| crystal | symmetry | case | theory | remark | result |
|---|---|---|---|---|---|
| CuBaP | P6$_{3}$/mmc, No. 194 | DFT-r2SCAN optimised crystal structure | r2SCAN with spin–orbit coupling + Boltzmann transport with a constant mean free path | the same calculation in r2SCAN missed its lab check; the mean Hall coefficient's sign depends on the scattering that is assumed; so anisotropic that a polycrystal's value can lie far from the mean | ordinary weak-field Hall coefficient at 295 K (negative if electron-like) (field along a) -47.2 ×10⁻¹⁰ m³/C; ordinary weak-field Hall coefficient at 295 K (negative if electron-like) (field along c) 30.4 ×10⁻¹⁰ m³/C; ordinary weak-field Hall coefficient at 295 K (negative if electron-like) (averaged over directions) -21.3 ×10⁻¹⁰ m³/C |
| the fcc Cu(111) / 4 atomic planes of bcc Ta(110) / hcp Ru(0001) junction | - | listed from the bottom up, matched at 25:18:22 surface cells, strained by up to 1.4%, each crystal's close-packed rows turned from the last one's by 10° then 5° | DFT-r2SCAN | this method missed its lab check; an idealized interface | work of adhesion (between the lower Cu and the Ta) 3.51 J/m²; work of adhesion (between the Ta and the upper Ru) 5.31 J/m² |
| Cu2O | Pn-3m | Sr on Cu's site, with the pure elements as reservoirs | r2SCAN with HSE06 band edges | not converged with the cell's size; not checked against measurements | formation energy with Fermi level in mid gap -2.74 eV; most stable charge with Fermi level in mid gap 1 e |
| Si_Ga defect in a free-standing GaS monolayer | - | - | r2SCAN+rVV10 | not checked against measurements | formation energy when neutral (from diamond-structure Si and solid Ga) 2.03 eV |
| ordered In$_{0.125}$Al$_{0.875}$N | Cm, No. 8 | W substituting for Al, at the 4b lattice site of an ordered alloy, with 4 nitrogen neighbours averaging 1.90 Å from the site, atoms exchanged with the pure elemental phases | rev-vdW-DF2 with HSE06 band edges | not checked against measurements | formation energy with Fermi level in mid gap 4.69 eV; most stable charge with Fermi level in mid gap 2 e |
| Ta(NMe2)5 adsorbed on hydroxylated monoclinic HfO2(-111), with 2.3 terminal OH, 2.3 bridging OH and 2.3 H2O per nm² | - | molecularly adsorbed at 0.76 per nm² | r2SCAN+rVV10 | not checked against measurements | adsorption energy (negative if bound) -0.96 eV |
| wurtzite Zn0.67Mg0.33O with S on 2.08% of the anion sites | - | stress-free, one quasi-random Zn32Mg16O47S cell | r2SCAN+rVV10 | not checked against measurements | lattice constant a 3.250 Å; lattice constant c 5.174 Å |
| gas-phase dissociative electron attachment e⁻ + AcOnBu → CH3CH2CH2CHOC(O)CH3 + H⁻ | - | parent molecule: butyl acetate | ωB97M-V//ωB97X-D3(BJ) | not checked against measurements | thermochemical threshold energy at 0 K 3.37 eV |
| C2H2 adsorbed on bare CoSi2(111), ending in a Si-Co-Si trilayer | - | coverage 0.91 per nm², intact | vdW-DF2 | not checked against measurements | adsorption energy (negative if bound) -1.59 eV |
| interstitially dissolved hydrogen just under the stepped (211) face of iridium | - | 9.6 H/nm² adlayer (7 per cell), weakest-bound atom placed in its most stable position 2.15 to 4.3 Å beneath the surface, all others adsorbed | rev-vdW-DF2 | - | largest displacement of a host atom (in the cell, from all its H atoms together) 0.09 Å; strain energy of the host lattice (in the cell, from all its H atoms together) 0.29 eV |
| Σ27 (552)[1-10] symmetric tilt grain boundary in CsCl-type NiAl | - | - | RPBE | not checked against measurements | grain boundary energy 1.152 J/m² |
| ZnPd$_{2}$ | Pnma, No. 62 | r²SCAN geometry, b < a < c setting | LAK + Boltzmann transport with a constant mean free path | not checked against measurements | transverse orbital magnetoresistance Δρ/ρ (averaged over three axes, with field times mean free path at 100 T nm) 2.8 %; transverse orbital magnetoresistance Δρ/ρ (averaged over three axes, with field times mean free path at 1000 T nm) 50 %; longitudinal orbital magnetoresistance Δρ/ρ (averaged over three axes, with field times mean free path at 100 T nm) 0.86 %; longitudinal orbital magnetoresistance Δρ/ρ (averaged over three axes, with field times mean free path at 1000 T nm) 13 % |
| β-Si$_{3}$N$_{4}$(0001) (6.0 NH$_{2}$/nm², 6.0 NH/nm²) | - | C atom (in C4H12NSi; bonded to 3 H and N; one of 2 alike) of the adsorbed product of the step N-H* + SiMe2(NMe2)2 → N-SiMe2(NMe2)* + HNMe2, surface coverage 0.67 nm⁻² | HSE06 ΔSCF on r2SCAN+rVV10 geometries | not checked against measurements; the product may have lower forms | core-level C 1s binding-energy shift (relative to C bonded to 3 H and N in gaseous SiMe2(NMe2)2) -1.00 eV |
| an adlayer of Me-amd on Al-terminated RuAl(100) | - | 1.61 nm² cell, Me-amd: N,N'-dimethylacetamidinate | optB88-vdW//rev-vdW-DF2 | not checked against measurements; a forced packing, past saturation | mean formation energy per adsorbate (4.3 per nm², against CH4(g), NH3(g) and H2(g)) 2.89 eV |
| indium zinc oxide (amorphous, 1 In per 3 Zn) | - | O atom (bonded to 2 In and 2 Zn; 3.24 Å from the defect) at an O vacancy (charge 0; the missing O was bonded to 2 In and 2 Zn; nearest metals In at 1.4 Å, Zn at 2.1 Å, In at 2.7 Å, Zn at 3.2 Å and Zn at 3.3 Å) | HSE06 on r2SCAN geometries | such values missed their lab check; a learned potential made the glass; includes a lasting rearrangement of the glass | quadrupole coupling C_Q of ¹⁷O -2.98 MHz |
| gaseous [CuBr]2 | - | name: copper monobromide dimer | ωB97X-D3(BJ) | - | Hirshfeld charge on each Cu atom 0.30 e; Hirshfeld charge on each Br atom -0.30 e |
| gadolinium- and silicon-doped Pca2_1 ZrO$_{2}$ with the two dopants on 6.25% and 3.12% of the cation sites respectively and 1.56% of the O sites vacant for charge compensation | - | zero stress, one Zr$_{29}$Gd$_{2}$SiO$_{63}$ special quasirandom structure (SQS) | DFT-r2SCAN | not checked against measurements | Hill bulk modulus 191 GPa; Hill shear modulus 85 GPa |
| interstitial O in amorphous In-Ga oxide (In:Ga = 2:1) | - | at a site where it rests at charge 0 as a peroxide ion, with O bonded to In at 2.12 Å, In at 2.19 Å, and O bonded to In at 2.22 Å, In at 2.25 Å, In at 2.35 Å | HISS | a learned potential made the glass; not checked against measurements, and a related check on crystals missed; a single hole may be bound too weakly; one site in one model | effective correlation energy U -1.75 eV |
| Ti-site-substituted CaTiO$_{3}$ in the perovskite structure (7 Sn per 8 f.u.) | - | unstressed P$\bar{1}$ structure, one quasi-random configuration, a ≤ b ≤ c in pseudocubic notation | PBEsol on r2SCAN+rVV10 geometries | this method missed its lab check | optical permittivity along a 4.47; optical permittivity along b 4.52; optical permittivity along c 4.51 |
| CoSi | P2$_{1}$3, No. 198 | interstitial C atom, minimum-energy position, 2 Si and 3 Co around C, diamond as the C reservoir | DFT-r2SCAN | not checked against measurements | solution energy (without zero-point energy) 4.41 eV |
| gallium zinc oxide (amorphous, 1 Ga per 2 Zn) | - | Ga atom (bonded to 5 O at 1.92 to 2.17 Å), defect-free quenched configuration #2 | LAK on r2SCAN geometries | such values missed their lab check; a learned potential made the glass | quadrupole coupling C_Q of ⁷¹Ga -10.0 MHz |
| gaseous InMe2(SH) | - | name: dimethyl(sulfanyl)indium | binary-encounter-Bethe (BEB) theory on Hartree-Fock orbitals with an ωB97M-V threshold | not checked against measurements | peak total electron-impact ionization cross section 14.1 Å²; electron energy at the peak of the ionization cross section 70 eV |
| SiF$_{3}$(SiH$_{3}$) + H$_{2}$O → SiF$_{3}$(OH) + SiH$_{4}$ (in water) | - | in pure water, 1 M undissociated molecules, continuum solvation only | ωB97M-V/SMD//B3LYP-D4 | checked against only a few measurements | Gibbs energy of reaction at 25 °C -119.7 kJ/mol; electronic energy of reaction -105.2 kJ/mol |
| the aqueous cleavage of the Si-O bond of Si(OSi(OH)3)F2-OSi(OH)3 (a cluster model of SiO2) by OH⁻ | - | 3 further explicit waters, etchant at 1 mol/L, associative path | PBE0-D3(BJ)/SMD//B3LYP-D4 | this method missed its lab check; the change with temperature is unreliable | log10 of the Eyring rate per bond in s⁻¹ (80 °C, 1 mol/L of etchant) 5.5 |
| C | Fd-3m | Cu on C's site, charge +1, spin 1, about C3v symmetry, nucleus: C with 4 C at 1.53 to 1.55 Å, 3.86 Å from the atom with the most spin, mean of 3 alike | DD-PBE0 on HSE06 geometries | - | isotropic ¹³C hyperfine coupling a 9.68 MHz; axial ¹³C hyperfine coupling b (A∥ = a + 2b) 1.98 MHz; net spin on the atom (in its Voronoi cell) 0.028 electrons |
| α-cristobalite SiO$_{2}$ (101) with silanol number α$_{OH}$ = 4.9 nm⁻² (single silanols) | - | O atom (in C8H12HfNO2; bonded to C and Hf; accepting an H bond from O; one of 2 alike) of the adsorbed product of the step O-Hf(C5H5)(NMe2)2* + HCOOH → O-Hf(C5H5)(NMe2)(O2CH)* + HNMe2 (earlier: HfCp(NMe2)3 binds at O-H and loses NMe2 as HNMe2), surface coverage 0.61 nm⁻² | r2SCAN on r2SCAN+rVV10 geometries | the product may have lower forms | Bader charge of O (ground state) -1.26 e; Bader charge of O (with the core hole, counting its charge) -0.73 e; adsorbate's gain of Bader electrons with the core hole (which overstates the charge transfer) 0.10 |
| gas-phase reaction V(SiH3)Cl3 → VCl3 + SiH3 | - | - | a collision-limit estimate on PBE0-D3(BJ) | not checked against measurements | log10 of an upper bound on the high-pressure rate constant in s⁻¹ (200 °C) 3.3; log10 of an upper bound on the high-pressure rate constant in s⁻¹ (300 °C) 5.8; log10 of an upper bound on the high-pressure rate constant in s⁻¹ (400 °C) 7.6 |
| Cl_O in amorphous In-Ga-Zn-O (In:Ga:Zn = 5:1:6) | - | O site with d(O–Ga) = 1.84 Å and d(O–In) = 2.06, 2.16 Å in the defect-free cell, ε$_{F}$ at CBM, μ = ½E(Cl$_{2}$) and ½E(O$_{2}$) | DFT-r2SCAN | a learned potential made the glass; not checked against measurements; one site in one model; the ion has left its site, so it's more like an interstitial near a neutral vacancy | formation energy (charge -1) 3.10 eV |
| wurtzite GaN | - | N vacancy defect adjacent to a Ga vacancy defect, charge +1, spin 1/2, about C1 symmetry, nucleus: Ga with 4 N at 1.93 to 1.95 Å, 1.93 Å from the atom with the most spin | DD-PBE0 on HSE06 geometries | the isotropic part lacks core polarization | isotropic ⁶⁹Ga hyperfine coupling a -94.3 MHz; axial ⁶⁹Ga hyperfine coupling b (A∥ = a + 2b) 3.88 MHz |
| the aqueous equilibrium [Al(NO3)(H2O)5]²⁺ ⇌ [Al(NO3)(OH)(H2O)4]⁺ + H⁺ | - | ligand, in any protonation state: nitrate | LC-ωPBE-D3(BJ)/SMD//B3LYP-D4 with no outer waters and a literature proton hydration energy | the same calculation in ωB97M-V/SMD missed its lab check; the method's mean absolute error on like measurements is 4.1 log units | pKa at 25 °C 0.3 |
| adlayer of TiCp on N/Ti-terminated TiN(100) | - | periodic surface cell of 1.07 square nanometres | rev-vdW-DF2 | not checked against measurements; lies above a mixture of thinner and denser layers in rev-vdW-DF2 | mean formation energy per adsorbate (1.9 per nm², against Ti(s), CH4(g) and H2(g)) 4.59 eV |
| electron-impact ion-pair formation from gas-phase RuOBr giving RuO⁺ and Br⁻ | - | - | PBE0-D3(BJ)//ωB97X-D3(BJ) | not checked against measurements; a ground state's spin is unsure | thermochemical threshold energy at 0 K 8.65 eV |